When LuHfNbO6 (space group Pc, #7) is calculated with GGA-PBE, the calculated band gap is 3.18 eV.

We ran r²SCAN on Nb2NiC (space group P63/mmc) and found that its V/N is 13.4 Å^3/atom.

We ran r²SCAN on Na2TiO3 (space group Cmc2_1, #36) and found that its electronic dielectric permittivity ε_el (r2SCAN meta-GGA) is 2.81.

We ran r²SCAN+U on FeVO3 (space group R32) and found that its crystallographic density D_x is 5.05 g/cm3 and its decomposition energy ΔE_d (compound minus competing phases) is 26 meV/atom.